First-principles data

With derived from AMSET without the carriers' screening of phonons (r²SCAN's bands fitted to HSE06's, with spin-orbit coupling), and from the phonons' Boltzmann equation (r²SCAN+rVV10), we obtain for Hg4As3P5 [P1] a figure of merit zT at 600 K and optimal hole doping, with κl scaled from its 300 K value of 0.8. With derived from AMSET without the carriers' screening of phonons (r²SCAN's bands fitted to HSE06's, with spin-orbit coupling), and from the phonons' Boltzmann equation (r²SCAN), we obtain for Ca6Sn2NH [Fm-3m] (temperature: 600, bands: hse06, carriers: holes, doping: 19) a figure of merit zT at 600 K and optimal hole doping, with κl scaled from its 300 K value of 0.59.